## WNbS2Se2 (R3m, No. 160)
r2SCAN+rVV10 results
lowest zone-centre optic mode frequency (negative when imaginary): 24.38 cm-1

## Zn4S3Te (R3m, No. 160), -4.5% [0001] uniaxial strain
r2SCAN meta-GGA results
lowest zone-centre optic mode frequency (negative when imaginary): 39.78 cm-1

## Ga4NPSbAs (I-4, No. 82)
PET-OMat-S (machine-learned potential) results
lowest zone-centre optic mode frequency (negative when imaginary): 86.32 cm-1

## CsZnAs (P4/nmm, No. 129)
DFT (PBEsol) results
lowest zone-centre optic mode frequency (negative when imaginary): 49.40 cm-1

## InGa3Te2Se2 (R3m, No. 160), +1% biaxial strain in (0001), no Poisson relaxation
PET-OMat-S+D3(BJ) (machine-learned potential) results
lowest zone-centre optic mode frequency (negative when imaginary): 18.79 cm-1

## Hf2CrN3 (Immm, No. 71), +1.5% biaxial strain in (001), no Poisson relaxation
DFT (PBEsol) results
lowest zone-centre optic mode frequency (negative when imaginary): 129.0 cm-1

## rutile lead dioxide, biaxially strained by -1.2% in the (100) plane
r2SCAN meta-GGA results
lowest zone-centre optic mode frequency (negative when imaginary): 63.84 cm-1

## MoPt2-type VPt2 (Immm), -1.5% biaxial strain in the (010) plane
HSE06 hybrid DFT results
lowest zone-centre optic mode frequency (negative when imaginary): 110.7 cm-1

## AgCdIrH6 (F-43m, No. 216)
vdW-DF2 results
lowest zone-centre optic mode frequency (negative when imaginary): -361.6 cm-1

## LuScIn2N4 (I4/mmm, No. 139), under 8 GPa pressure
DFT (PBEsol) results
lowest zone-centre optic mode frequency (negative when imaginary): 115.7 cm-1

## strontium trisulfide (SrS3) (P-42_1m, No. 113)
PET-OMat-S (machine-learned potential) results
lowest zone-centre optic mode frequency (negative when imaginary): 71.71 cm-1

## CaMg5P4 (P-3m1, No. 164), biaxially strained by +1.6% in the (0001) plane
HSE06 hybrid DFT results
lowest zone-centre optic mode frequency (negative when imaginary): 86.08 cm-1

## Ca2IrPt3 (R-3m, No. 166)
HISS results
lowest zone-centre optic mode frequency (negative when imaginary): 73.02 cm-1

## Ba2Au3Ge (Pmm2, No. 25)
PET-MAD-S 1.6 (machine-learned potential) results
lowest zone-centre optic mode frequency (negative when imaginary): 45.34 cm-1

## Sn3GeSe4 (Cm, No. 8), under 1.5 GPa pressure
DFT (PBEsol) results
lowest zone-centre optic mode frequency (negative when imaginary): 17.07 cm-1

## VCo2Zn (P4/mmm, No. 123)
HSE06 hybrid DFT results
lowest zone-centre optic mode frequency (negative when imaginary): 173.1 cm-1